First-principles data

CoFeN2 (P-4m2, No. 115) by rSCAN (remark: doubtful: it includes the strain energy of another functional's geometry) -> mixing enthalpy with respect to F-43m CoN and F-43m FeN -18.74 meV/atom